Simulation summary

We ran DFT-r2SCAN on the bound vacancy–argon pair in Mo (#229) (Ar adjacent to 14 Mo, incl. vacancy formation, μ_Ar from Ar(g)) (remark: not checked against measurements) and found that its solution energy (without zero-point energy) is 8.48 eV and its solution energy (with zero-point energy) is 8.51 eV.
We ran PBEsol on r²SCAN geometries on a nickel-for-titanium substitution (Ni_Ti) in N2 Ta1 Ti1 (#141) (alloy with an ordered atomic arrangement) (remark: not checked against measurements) and found that its solution energy (against bulk Ni and bulk Ti) is 3.90 eV.
When platinum in an interstitial position (Pt_i) in Ni1 Si1 (#62) is calculated with PBEsol on r²SCAN geometries (remark: not checked against measurements; it pushes an atom of Ni off its site), the solution energy (against bulk Pt) is 0.55 eV.
We ran DD-PBE0 on r²SCAN geometries on interstitially incorporated Li in amorphous Na2Si2O5 (q = +1, EF = Eg/2 above the VBM, average of the lowest-energy sites of all cells) (remark: not checked against measurements; a learned potential made the glass) and found that its solution energy (against a free Li atom) is -4.30 eV.
We ran r²SCAN+rVV10 on r²SCAN geometries on interstitially incorporated Co in amorphous Si2N2O (q = -1, EF = Eg/2 above the VBM, average of the lowest-energy sites of all cells) (remark: not checked against measurements; a learned potential made the glass; the guest binds to a flaw of the glass in some cells; the glass settled further in some cells) and found that its solution energy (against bulk Co) is 2.37 eV and its solution energy (against a free Co atom) is -2.53 eV.
When an extra Li atom in amorphous SiOₓ with x = 1.75 (charge +1, Fermi level at mid-gap, mean over cells' lowest sites) is calculated with HSE06 on r²SCAN geometries (remark: not checked against measurements; the glass is a bond-switching model), the solution energy (against a free Li atom) is -2.63 eV.
We ran r²SCAN on r²SCAN+rVV10 geometries on one H2O molecule in organosilicate glass (SiCOH) with two methyl groups to three Si (modelled as Si27C18O45H54) (at one cell's lowest site, centred 2.92 Å from the nearest atom of the undisturbed glass, closest contact H to O 2.07 Å) (remark: not checked against measurements; the glass is a bond-switching model) and found that its solution energy (from the free gas, negative if bound) is -0.30 eV.
When an extra Ru atom in amorphous Hf2Si2O5N2 (charge +4, Fermi level at mid-gap, mean over cells' lowest sites) is calculated with DFT-r2SCAN (remark: not checked against measurements; a learned potential made the glass), the solution energy (against bulk Ru) is 5.79 eV and the solution energy (against a free Ru atom) is -0.48 eV.
When W on Al's site in TiAlN2 (I41/amd) (an ordered alloy) is calculated with RPBE on r²SCAN geometries (remark: not checked against measurements), the solution energy (against bulk W and bulk Al) is 1.44 eV.
We ran HSE06 on r²SCAN geometries on an extra K atom in amorphous ZrSiO4 (charge +1, Fermi level at mid-gap, mean over cells' lowest sites) (remark: not checked against measurements; a learned potential made the glass) and found that its solution energy (against a free K atom) is -3.91 eV.
We ran optB86b-vdW on r²SCAN geometries on Zn on Ru's site in RuAl (Pm-3m) (remark: not checked against measurements) and found that its solution energy (against bulk Zn and bulk Ru) is 0.42 eV.
When one Cl2 molecule in a-C:H (36 at.% H, C96H54) (deepest energy well in a single cell, centered 2.29 Å from the closest atom of the undisturbed matrix, with a closest contact of 2.06 Å between Cl and H) is calculated with r²SCAN on r²SCAN+rVV10 geometries (remark: not checked against measurements; the glass is a bond-switching model; for the intact gas, which may also react with the glass), the solution energy (from the free gas, negative if bound) is 1.18 eV.
We ran r²SCAN on r²SCAN+rVV10 geometries on one Ar atom in amorphous phase of Al3O3N (deepest energy well in a single cell, centered 1.54 Å from the closest atom of the undisturbed matrix, with a closest contact of 2.74 Å between Ar and O) (remark: not checked against measurements; a learned potential made the glass; bonds of the glass change) and found that its solution energy (from the free gas, negative if bound) is 1.85 eV.
We ran DD-PBE0 on r²SCAN geometries on an extra Mg atom in amorphous SiO2 of ordinary density, built by bond switching (charge 0, mean over cells' lowest sites) (remark: not checked against measurements; the glass is a bond-switching model) and found that its solution energy (against a free Mg atom) is -0.74 eV.
When interstitially incorporated Ag in amorphous Ru80P20 (initial guess: largest voids, structure relaxed, mean across sites) is calculated with RPBE on r²SCAN geometries (remark: not checked against measurements; a learned potential made the glass), the solution energy (against bulk Ag) is 1.71 eV and the solution energy at the easiest hop's saddle (against bulk Ag) is 3.32 eV.
We ran RPBE on r²SCAN geometries on a zinc-for-copper substitution (Zn_Cu) in Al2 Cu1 (#140) (remark: not checked against measurements) and found that its solution energy (against bulk Zn and bulk Cu) is 0.56 eV.
We ran DFT-r2SCAN on interstitially incorporated Mo in amorphous Ti37Al27C36 (initial guess: largest voids, structure relaxed, mean across sites) (remark: not checked against measurements; a learned potential made the glass) and found that its solution energy (against bulk Mo) is 0.30 eV.
When Ni on Si's site in CoSi2 (Fm-3m) is calculated with optB86b-vdW on r²SCAN geometries (remark: not checked against measurements), the solution energy (against bulk Ni and bulk Si) is 1.03 eV.
We ran rev-vdW-DF2 on r²SCAN+rVV10 geometries on one Xe atom in low-density amorphous SiO2 (deepest energy well in a single cell, centered 3.72 Å from the closest atom of the undisturbed matrix, with a closest contact of 3.74 Å between Xe and O) (remark: not checked against measurements; the glass is a bond-switching model) and found that its solution energy (from the free gas, negative if bound) is -0.33 eV.
When one Ar atom in amorphous SiO2 with one OH group per six Si atoms (Si36O75H6 model) (deepest energy well in a single cell, centered 3.19 Å from the closest atom of the undisturbed matrix, with a closest contact of 3.23 Å between Ar and O) is calculated with rev-vdW-DF2 on r²SCAN+rVV10 geometries (remark: not checked against measurements; the glass is a bond-switching model), the solution energy (from the free gas, negative if bound) is -0.17 eV.
We ran PBEsol on rescaled r²SCAN geometries on F trapped at a vacancy of Mo in Mo3Si (Pm-3n) (F next to 3 Mo and 3 Si, including the vacancy's formation, F taken from F2 gas, removed Mo referred to the pure element) (remark: not checked against measurements) and found that its solution energy (without zero-point energy) is 1.10 eV and its solution energy (with zero-point energy from r2SCAN) is 1.12 eV.
We ran RPBE on rescaled r²SCAN geometries on oxygen in an interstitial position (O_i) in Si2 Ti1 (#63) (O incorporated from H2O with loss of H2, at its preferred site coordinated to 2 Si and 2 Ti) (remark: not checked against measurements) and found that its solution energy (without zero-point energy) is 2.14 eV and its solution energy (with zero-point energy from r2SCAN) is 1.94 eV.
We ran PBEsol on r²SCAN geometries on an interstitial Cs in organosilicate glass (SiCOH) with CH2 making up a quarter of the inter-silicon bridges (q = +1, EF = Eg/2 above the VBM, average of the lowest-energy sites of all cells) (remark: not checked against measurements; the glass is a bond-switching model) and found that its solution energy (against bulk Cs) is -1.59 eV and its solution energy (against a free Cs atom) is -2.37 eV.
When one H2O molecule in amorphous SiBCN with 8 at.% H (Si28B24N54C8H10 model) (deepest energy well in a single cell, centered 1.89 Å from the closest atom of the undisturbed matrix, with a closest contact of 1.59 Å between O and B) is calculated with PBE0-D3(BJ) on r²SCAN+rVV10 geometries (remark: not checked against measurements; the glass is a bond-switching model; for the intact gas, which may also react with the glass), the solution energy (from the free gas, negative if bound) is -0.77 eV.
We ran r²SCAN+rVV10 on r²SCAN geometries on interstitially incorporated Ru in amorphous MgSiO3 (q = -1, EF = Eg/2 above the VBM, average of the lowest-energy sites of all cells) (remark: not checked against measurements; a learned potential made the glass) and found that its solution energy (against bulk Ru) is 4.68 eV and its solution energy (against a free Ru atom) is -1.99 eV.
We ran RPBE on r²SCAN geometries on a copper-for-titanium substitution (Cu_Ti) in Ru1 Ti1 (#221) (remark: not checked against measurements; may not be converged with the cell's size) and found that its solution energy (against bulk Cu and bulk Ti) is 1.72 eV.
When one Kr atom in amorphous Si2N2O (at one cell's lowest site, centred 3.21 Å from the nearest atom of the undisturbed glass, closest contact Kr to O 3.26 Å) is calculated with rev-vdW-DF2 on r²SCAN+rVV10 geometries (remark: not checked against measurements; a learned potential made the glass), the solution energy (from the free gas, negative if bound) is -0.27 eV.
We ran optB86b-vdW on r²SCAN geometries on a cobalt-for-aluminum substitution (Co_Al) in Al1 C1 Ta2 (#194) (remark: not checked against measurements) and found that its solution energy (against bulk Co and bulk Al) is 1.26 eV.
When interstitially incorporated Pb in amorphous Pd78Cu6Si16 (initial guess: largest voids, structure relaxed, mean across sites) is calculated with PBEsol on r²SCAN geometries (remark: not checked against measurements; a learned potential made the glass), the solution energy (against bulk Pb) is -0.18 eV and the solution energy at the easiest hop's saddle (against bulk Pb) is 1.08 eV.
We ran optB86b-vdW on r²SCAN geometries on an indium-for-nickel substitution (In_Ni) in Al1 Ni1 (#221) (rich limits from the elemental reference phases or the onset of spontaneous vacancy formation, neglecting secondary compound phases) (remark: not checked against measurements) and found that its solution energy (Ni-rich, In from bulk In) is 3.19 eV and its solution energy (Al-rich, In from bulk In) is 2.13 eV.
We ran PBEsol on r²SCAN geometries on tungsten in an interstitial position (W_i) in Hf1 N1 (#225) (remark: not checked against measurements) and found that its solution energy (against bulk W) is 11.69 eV.
When one B atom captured by the Sc monovacancy in Al3 Sc1 (#221) (B with 4 Al and 1 Sc neighbors, incl. vacancy formation, μ_B from B2H6 with H2 released, μ_Sc from pure Sc) is calculated with PBEsol on rescaled r²SCAN geometries (remark: not checked against measurements; a site further from the vacancy may bind it more), the solution energy (without zero-point energy) is 4.09 eV and the solution energy (with zero-point energy from r2SCAN) is 3.75 eV.